Relaxed structures from a DFT study of the W adatom on Si-terminated C11b WSi2(112)

They can include metastable forms and reference structures, such as a clean host or a free molecule. Learned potentials proposed many of the starting structures, and made any amorphous part.

A slab (Si120W49), relaxed in r2SCAN with the first 72 atoms held:
169
Lattice="9.029 -13.6248 0 9.029 13.6248 0 0 0 24" pbc="T T F"
Si 7.861 -11.354 6.5
Si 7.861 -6.812 6.5
Si 12.375 -6.812 6.5
Si 3.346 -2.271 6.5
Si 7.861 -2.271 6.5
Si 12.375 -2.271 6.5
Si 3.346 2.271 6.5
Si 7.861 2.271 6.5
Si 12.375 2.271 6.5
Si 7.861 6.812 6.5
Si 12.375 6.812 6.5
Si 7.861 11.354 6.5
Si 6.716 -9.083 7.166
Si 11.231 -9.083 7.166
Si 6.716 -4.542 7.166
Si 11.231 -4.542 7.166
Si 2.202 0 7.166
Si 6.716 0 7.166
Si 11.231 0 7.166
Si 15.745 0 7.166
Si 6.716 4.542 7.166
Si 11.231 4.542 7.166
Si 6.716 9.083 7.166
Si 11.231 9.083 7.166
W 10.117 -11.354 7.814
W 5.602 -6.812 7.814
W 10.117 -6.812 7.814
W 5.602 -2.271 7.814
W 10.117 -2.271 7.814
W 14.631 -2.271 7.814
W 5.602 2.271 7.814
W 10.117 2.271 7.814
W 14.631 2.271 7.814
W 5.602 6.812 7.814
W 10.117 6.812 7.814
W 10.117 11.354 7.814
Si 9.003 -9.083 8.463
Si 4.489 -4.542 8.463
Si 9.003 -4.542 8.463
Si 13.518 -4.542 8.463
Si 4.489 0 8.463
Si 9.003 0 8.463
Si 13.518 0 8.463
Si 18.032 0 8.463
Si 4.489 4.542 8.463
Si 9.003 4.542 8.463
Si 13.518 4.542 8.463
Si 9.003 9.083 8.463
Si 7.859 -11.354 9.129
Si 7.859 -6.812 9.129
Si 12.373 -6.812 9.129
Si 3.344 -2.271 9.129
Si 7.859 -2.271 9.129
Si 12.373 -2.271 9.129
Si 3.344 2.271 9.129
Si 7.858 2.271 9.129
Si 12.373 2.271 9.129
Si 7.858 6.812 9.129
Si 12.373 6.812 9.129
Si 7.859 11.354 9.129
W 6.745 -9.083 9.777
W 11.259 -9.083 9.777
W 6.745 -4.542 9.777
W 11.259 -4.542 9.777
W 2.23 0 9.777
W 6.745 0 9.777
W 11.259 0 9.777
W 15.774 0 9.777
W 6.745 4.542 9.777
W 11.259 4.542 9.777
W 6.745 9.083 9.777
W 11.259 9.083 9.777
Si 10.127 -11.354 10.394
Si 5.608 -6.813 10.429
Si 10.126 -6.802 10.429
Si 5.612 -2.272 10.43
Si 10.128 -2.268 10.432
Si 14.643 -2.265 10.431
Si 5.607 2.279 10.39
Si 10.131 2.278 10.425
Si 14.632 2.274 10.416
Si 5.618 6.819 10.44
Si 10.125 6.811 10.441
Si 10.129 11.345 10.433
Si 8.989 -9.076 11.093
Si 4.478 -4.545 11.097
Si 8.991 -4.542 11.101
Si 13.51 -4.538 11.1
Si 4.476 -0.012 11.077
Si 8.993 -0.002 11.095
Si 13.51 0.001 11.102
Si 18.027 -0.01 11.099
Si 8.984 4.543 11.117
Si 13.504 4.541 11.101
Si 4.476 4.553 11.062
Si 8.994 9.079 11.105
W 7.875 -11.356 11.735
W 7.868 -6.816 11.746
W 12.376 -6.797 11.741
W 3.356 -2.273 11.748
W 12.381 -2.271 11.743
W 7.86 2.27 11.735
W 12.379 2.272 11.748
W 12.38 6.81 11.738
W 7.874 11.355 11.741
W 7.867 -2.273 11.754
W 3.356 2.268 11.779
W 7.863 6.803 11.755
Si 6.716 -9.079 12.346
Si 11.238 -9.052 12.34
Si 6.72 -4.537 12.348
Si 11.236 -4.527 12.347
Si 6.723 -0.005 12.34
Si 11.24 0.006 12.341
Si 15.757 0.008 12.35
Si 11.217 4.566 12.348
Si 6.722 9.097 12.344
Si 11.228 9.058 12.348
Si 2.22 -0.035 12.358
Si 6.709 4.563 12.386
Si 10.081 -11.351 13.026
Si 5.639 2.234 12.964
Si 5.624 -6.832 13.229
Si 10.149 -6.825 13.215
Si 5.635 -2.311 13.209
Si 10.16 -2.293 13.21
Si 14.683 -2.279 13.232
Si 10.187 2.254 13.202
Si 14.671 2.262 13.229
Si 5.645 6.796 13.231
Si 10.165 11.366 13.247
Si 10.169 6.809 13.302
W 4.45 -4.542 13.642
W 4.447 0.01 13.642
W 13.476 4.542 13.649
W 4.402 4.571 13.599
W 8.974 -9.098 13.653
W 8.957 -4.542 13.659
W 13.474 -4.529 13.652
W 8.957 -0.004 13.655
W 13.484 0.002 13.651
W 18.02 0.018 13.659
W 8.932 4.518 13.691
W 8.959 9.085 13.65
Si 7.896 -11.399 14.335
Si 7.916 -6.874 14.343
Si 12.431 -2.318 14.34
Si 8.014 2.194 14.309
Si 12.386 6.81 14.343
Si 7.927 11.322 14.342
Si 12.433 -6.865 14.351
Si 7.922 -2.333 14.355
Si 3.396 -2.221 14.357
Si 12.431 2.229 14.354
Si 7.925 6.758 14.369
Si 11.193 -9.629 14.789
Si 6.654 -9.329 14.798
Si 6.628 -4.85 14.806
Si 11.145 -4.88 14.799
Si 6.613 -0.386 14.802
Si 11.15 -0.317 14.795
Si 15.695 -0.247 14.806
Si 2.193 0.616 14.802
Si 11.149 4.28 14.799
Si 6.631 8.746 14.791
Si 11.165 9.334 14.798
W 4.217 2.349 15.032
Si 6.409 3.798 14.969
Si 2.361 2.323 16.559

A slab (Si120W49), relaxed in r2SCAN with the first 72 atoms held:
169
Lattice="9.029 -13.6248 0 9.029 13.6248 0 0 0 24" pbc="T T F"
Si 7.861 -11.354 6.5
Si 7.861 -6.812 6.5
Si 12.375 -6.812 6.5
Si 3.346 -2.271 6.5
Si 7.861 -2.271 6.5
Si 12.375 -2.271 6.5
Si 3.346 2.271 6.5
Si 7.861 2.271 6.5
Si 12.375 2.271 6.5
Si 7.861 6.812 6.5
Si 12.375 6.812 6.5
Si 7.861 11.354 6.5
Si 6.716 -9.083 7.166
Si 11.231 -9.083 7.166
Si 6.716 -4.542 7.166
Si 11.231 -4.542 7.166
Si 2.202 0 7.166
Si 6.716 0 7.166
Si 11.231 0 7.166
Si 15.745 0 7.166
Si 6.716 4.542 7.166
Si 11.231 4.542 7.166
Si 6.716 9.083 7.166
Si 11.231 9.083 7.166
W 10.117 -11.354 7.814
W 5.602 -6.812 7.814
W 10.117 -6.812 7.814
W 5.602 -2.271 7.814
W 10.117 -2.271 7.814
W 14.631 -2.271 7.814
W 5.602 2.271 7.814
W 10.117 2.271 7.814
W 14.631 2.271 7.814
W 5.602 6.812 7.814
W 10.117 6.812 7.814
W 10.117 11.354 7.814
Si 9.003 -9.083 8.463
Si 4.489 -4.542 8.463
Si 9.003 -4.542 8.463
Si 13.518 -4.542 8.463
Si 4.489 0 8.463
Si 9.003 0 8.463
Si 13.518 0 8.463
Si 18.032 0 8.463
Si 4.489 4.542 8.463
Si 9.003 4.542 8.463
Si 13.518 4.542 8.463
Si 9.003 9.083 8.463
Si 7.859 -11.354 9.129
Si 7.859 -6.812 9.129
Si 12.373 -6.812 9.129
Si 3.344 -2.271 9.129
Si 7.859 -2.271 9.129
Si 12.373 -2.271 9.129
Si 3.344 2.271 9.129
Si 7.858 2.271 9.129
Si 12.373 2.271 9.129
Si 7.858 6.812 9.129
Si 12.373 6.812 9.129
Si 7.859 11.354 9.129
W 6.745 -9.083 9.777
W 11.259 -9.083 9.777
W 6.745 -4.542 9.777
W 11.259 -4.542 9.777
W 2.23 0 9.777
W 6.745 0 9.777
W 11.259 0 9.777
W 15.774 0 9.777
W 6.745 4.542 9.777
W 11.259 4.542 9.777
W 6.745 9.083 9.777
W 11.259 9.083 9.777
Si 10.124 -11.36 10.43
Si 5.606 -6.814 10.426
Si 10.127 -6.816 10.427
Si 5.613 -2.267 10.435
Si 10.127 -2.272 10.431
Si 14.638 -2.277 10.429
Si 5.608 2.266 10.388
Si 10.135 2.267 10.423
Si 14.636 2.268 10.423
Si 5.615 6.808 10.443
Si 10.125 6.808 10.434
Si 10.135 11.359 10.443
Si 8.999 -9.081 11.099
Si 4.479 -4.534 11.101
Si 8.992 -4.537 11.097
Si 13.506 -4.547 11.101
Si 4.469 -0.004 11.098
Si 8.989 0.002 11.095
Si 13.51 0 11.099
Si 18.03 -0.002 11.094
Si 8.993 4.537 11.085
Si 13.506 4.544 11.095
Si 4.465 4.552 11.081
Si 8.993 9.082 11.107
W 7.856 -11.344 11.729
W 7.861 -6.804 11.735
W 12.369 -6.812 11.749
W 3.358 -2.28 11.745
W 12.381 -2.269 11.744
W 7.871 2.269 11.707
W 12.385 2.268 11.739
W 12.379 6.813 11.741
W 7.865 11.344 11.741
W 7.872 -2.27 11.758
W 3.357 2.29 11.761
W 7.86 6.8 11.756
Si 6.712 -9.086 12.336
Si 6.72 -4.551 12.346
Si 11.236 -4.545 12.343
Si 11.241 -0.009 12.344
Si 15.76 -0.005 12.347
Si 11.246 4.533 12.343
Si 6.716 9.051 12.343
Si 11.234 9.068 12.339
Si 11.241 -9.103 12.406
Si 6.73 0 12.367
Si 6.726 4.549 12.373
Si 2.233 0.006 12.521
Si 5.631 2.281 12.997
Si 10.12 -6.794 13.145
Si 10.106 -11.362 13.209
Si 5.643 -6.792 13.226
Si 5.638 -2.269 13.214
Si 10.164 -2.254 13.234
Si 14.665 -2.258 13.206
Si 10.164 2.287 13.202
Si 14.674 2.287 13.209
Si 10.161 11.402 13.232
Si 5.635 6.78 13.277
Si 10.157 6.828 13.256
W 8.943 -9.055 13.632
W 4.538 0.005 13.642
W 17.934 0.007 13.597
W 8.992 4.524 13.623
W 13.479 4.541 13.646
W 13.466 -4.554 13.653
W 4.445 -4.542 13.654
W 8.967 -4.548 13.653
W 8.971 0.004 13.658
W 13.478 -0.004 13.652
W 4.458 4.494 13.671
W 8.958 9.067 13.658
Si 7.916 -11.294 14.332
Si 7.906 -6.764 14.332
Si 12.426 -6.808 14.33
Si 7.906 -2.236 14.344
Si 12.424 -2.224 14.338
Si 7.89 2.308 14.313
Si 12.436 2.326 14.333
Si 7.872 6.807 14.349
Si 12.425 6.859 14.338
Si 7.919 11.408 14.334
Si 3.414 -2.136 14.382
Si 3.242 1.99 14.385
Si 6.644 -8.816 14.787
Si 6.633 -4.276 14.808
Si 11.158 -4.256 14.799
Si 11.148 0.332 14.807
Si 15.673 0.304 14.805
Si 11.153 4.821 14.811
Si 6.63 9.392 14.785
Si 11.147 9.474 14.758
Si 11.09 -8.73 14.914
Si 6.724 0.174 14.934
Si 6.806 4.467 14.957
W 5.567 2.373 15.447
Si 3.543 3.601 16.104
